Calculated properties

compound  symmetry  case  method  remark  k<sub>stretch</sub>(La–P) for the 2 nearest P neighbouring La or its starting site [eV/Å²]  La–P stretching force constant for the 3rd nearest P among the neighbors of La and of its initial site [eV/Å²]  radial force constant for the 4th shortest La–P contact (counting P atoms neighbouring La or its unrelaxed site) [eV/Å²]  k<sub>stretch</sub>(La–B) for the B closest to La among those adjacent to it or to its initial site [eV/Å²]
zinc-blende BP  F-43m  La on B's site, charge +1, 1 unpaired electron, La relaxed off the site  r²SCAN  rough, as its electronic state depends on the k-points; rough, as an atom is too loosely held to be harmonic  12.5  11.3  8.6  3.1